Calculated properties

Formula	Symmetry	System	Method	Remark	Result
1T-TaS2	P-3m1	-	LDA	-	theoretical band gap 0.00 eV
Cs2NaFeBr6	Fm-3m	-	HSE	not the ground state	magnetic moment 0.50 μB per atom
C6H8N3S5Re	P-1	-	HSE06+D3(BJ)	-	lowest optical phonon at the zone centre (negative if imaginary) 31.74 cm⁻¹
CuNi2VS4	P-42m	-	PET-OMat-S (machine-learned potential)	-	lowest optical phonon at the zone centre (negative if imaginary) 97.77 cm⁻¹
tetragonal FeCo3Pt2Ni2	#115	4 GPa	TM	-	magnetic moment 1.29 μB per atom
rhombohedral Hf3TiS8	#166	-	LDA	doubtful: the gap is so narrow that the bands may be inverted	hole mass (harmonic mean over directions) 0.276 m_e
ScZrFeGe2	C2/m	-	HSE	-	density of states within about 0.2 eV of the Fermi level 0.441 states/eV per atom
monoclinic Zr2Au4Ag3	#12	-	PET-MAD-S 1.6 (machine-learned potential)	-	bulk modulus 116 GPa
Sr2FeCuO4	C2/m	at 4.5 GPa	r²SCAN	-	theoretical smallest direct gap 1.029 eV
tetragonal Fe5Co2Sn	#139	-	r²SCAN	-	elastic constant C13 142.7 GPa; elastic constant C33 194.1 GPa; elastic constant C44 115.5 GPa; largest spin moment on one atom 2.929 μB; Poisson's ratio (Hill average) 0.306; longitudinal speed of sound in a polycrystal 5.511 km/s
hexagonal CaCu3Si2	#194	-	r²SCAN	-	volume 15.7 Å³ per atom
orthorhombic Nb16CuPt	#65	biaxial ε∥ = +2.4%, (010) plane	GGA-PBEsol	-	volume 17.4 Å³ per atom
orthorhombic Y2ScIrIn3Sn2	#38	-	r²SCAN	-	density 7.839 g/cm³; mean distance to the nearest neighbour 2.851 Å; lattice constant a 4.357 Å; lattice constant b 12.81 Å; lattice constant c 7.569 Å; mean distance from the In site to its first shell of neighbours 3.113 Å
monoclinic Pd2BiSbAs2	#4	-	MS2	-	density of states within about 0.4 eV of the Fermi level 0.351 states/eV per atom
tetragonal HfZrTiSiS8	#82	-	GGA-PBEsol	-	theoretical band gap 0.51 eV
C5H5FIN	P21/m	-	HSE06+D3	doubtful	hole mass (harmonic mean over directions) 2.370 m_e